A neutral H interstitial in KCu4S3 (P4/mmm) (32-atom cell) was studied in WC, where its density of states within about 0.4 eV of the Fermi level equals 0.389 states/eV per atom.